Simulation summary

* Cs3CeAc2Te6 in C2/m: HSE06 calculated least direct gap 2.69 eV
* KAgPuCl6 in P-31c: HSE06 calculated least direct gap 1.90 eV
* GdFePoO6 in P-31c: HSE06 calculated least direct gap 2.79 eV
* CrO(PO4) in P-1: HSE06 calculated least direct gap 1.93 eV
* BaGa2As2 in P2/m: HSE06 calculated least direct gap 0.54 eV, calculated band gap with spin-orbit coupling 0.53 eV
* Ba6N3H2Cl in P-3m1: r2SCAN+rVV10 calculated least direct gap 1.24 eV
* Eu(H2SO4)2(HSO4)2 in P-1: r2SCAN+rVV10 calculated least direct gap 1.31 eV
* MgRhOsO6 in P42nm: HSE06 calculated least direct gap 0.79 eV
* CsCeSnSe3 in P21/m: HSE06 calculated least direct gap 1.58 eV
* K2MgHgF6 in Fm-3m: HSE06 calculated least direct gap 5.15 eV, calculated band gap with spin-orbit coupling 5.03 eV, calculated least direct gap with spin-orbit coupling 5.03 eV
* NaNb3Te4O16 in P21/m: HSE06 calculated least direct gap 3.22 eV, calculated band gap with spin-orbit coupling 3.19 eV, calculated least direct gap with spin-orbit coupling 3.22 eV
* Ac2GeF8 in C2: HSE06 calculated least direct gap 6.23 eV, calculated band gap with spin-orbit coupling 5.82 eV, calculated least direct gap with spin-orbit coupling 6.21 eV
* Cu2ZnB2O6 in P21/c: r2SCAN calculated least direct gap 1.57 eV
* KAlGe3O8 in Cm: HSE06 calculated least direct gap 5.11 eV, calculated band gap with spin-orbit coupling 5.11 eV
* KErTe4 in P4/nbm: HSE06 (remark: 4f levels left out) calculated least direct gap 1.62 eV, calculated band gap with spin-orbit coupling 0.56 eV, calculated least direct gap with spin-orbit coupling 1.55 eV
* C5H9NOS in P21/c: r2SCAN+rVV10 calculated least direct gap 4.19 eV